DFT results

Task: estimate the r2SCAN+rVV10 result for MoOF4 adsorbed on a full inhibitor layer of butanethiol (bound by BuSH → C4H9S* + ½ H2; 5.9 per nm²) on bare molybdenum(110) (1.54 nm² cell) (remark: it binds more strongly between the inhibitors; the adsorbed precursor is ionized, so this holds only at about one per cell).
Answer: shortest distance from the molecule's Mo to an inhibitor's H 2.66 Å, height of the precursor's Mo above the undisturbed layer's top heavy atom 2.7 Å and net Bader charge of the adsorbed molecule -0.63 e

Q: What does r2SCAN + T-matrix give for Sr on Al's site in wurtzite AlN in P63mc (charge -1) (remark: not checked against measurements; the defect's scattering is probably a little low; a weak resonance can come from the cell's size)?
A: The resonant phonon-scattering frequency is 3.3 THz.

Task: estimate the transition-state theory on r2SCAN+rVV10 (no better than guessing on published processes) result for the initial uptake of (cyclopentadienyl)tris(dimethylamido)hafnium after the inhibitor butylphosphonic acid (100 Pa; a layer with a one-molecule gap in each cell wherever it stays) on bare ruthenium(0001) versus amorphous HfO$_2$, OH coverage 6.7 nm⁻² (precursor at 10 Pa) (remark: this method missed its lab check on sticking probabilities; first steps on ideal surfaces, not a film's selectivity; one patch of a glass that a learned potential made; this approach missed its lab check on selectivity; uptake on HfO2 is rough; uptake on Ru(0001) is rough).
Answer: log10 of the uptake rate on Ru(0001) over that on HfO2 (150 °C) -29.3 and log10 of the uptake rate on Ru(0001) over that on HfO2 (250 °C) -24.3

Q: What does r2SCAN with spin–orbit coupling + Boltzmann transport with a constant mean free path give for SnLiS$_2$ in #166 (r2SCAN structure) (remark: not checked against measurements; the lattice has imaginary phonons at 295 K in one or more functionals)?
A: The transverse orbital magnetoresistance Δρ/ρ (averaged over three axes, with field times mean free path at 100 T nm) is 0.25 %, the transverse orbital magnetoresistance Δρ/ρ (averaged over three axes, with field times mean free path at 1000 T nm) is 17 %, the longitudinal orbital magnetoresistance Δρ/ρ (averaged over three axes, with field times mean free path at 100 T nm) is 0.20 % and the longitudinal orbital magnetoresistance Δρ/ρ (averaged over three axes, with field times mean free path at 1000 T nm) is 13 %.